elpasolite AlNaK2F6 | PBE0@PBE | computed band gap: 10.3 eV
TaYO4 (P21/c) | GW (G0W0 from PBE) | computed band gap: 4.2 eV; vs observed: TaYO4 (phase not stated): optical gap = 5.1 eV (absorbance spectrum)
ZnSe, (001)-plane biaxial strain: -1% | PBEsol0 | computed band gap: 2.5 eV; vs observed: unstrained ZnSe (cubic, F-43m): band gap = 2.6 eV
ordered WSe0.25S1.75 (Cm) | PBEsol | computed band gap: 0.8 eV